{"compound": "B8 MgTe", "system": "[11̄00]–[112̄0] shear strain: +4.5%", "method": "MACE-MPA-0 (machine-learned potential)", "E_strain [meV atom⁻¹]": 3.652, "shear component of the stress tensor [GPa]": 0.977}